Simulation summary

monoclinic Pb<sub>2</sub>Cd<sub>2</sub>RbCs<sub>3</sub> (No. 6) by r²SCAN -> Cs<sub>2</sub>CdPb–Rb<sub>2</sub>CdPb mixing energy (Cmcm endmembers as reference) 2.179 meV per atom